DFT-PBEsol run on orthorhombic CrFePtNi [Pmm2, orthorhombic], biaxially strained by +0.75% in the (100) plane finished: atomic volume = 12.3 Å³/atom
rVV10 run on trigonal Pt2S3Se [P3m1, trigonal] finished: atomic volume = 19.8 Å³/atom
DFT-PBE run on Ta2GaC MAX phase [P63/mmc, hexagonal], uniaxial [0001] strain of -1% finished: atomic volume = 14.3 Å³/atom
PBE+D3(BJ) run on orthorhombic Mo3ReS8 [Imm2, orthorhombic], biaxially strained by +1.5% in the (010) plane finished: atomic volume = 17.6 Å³/atom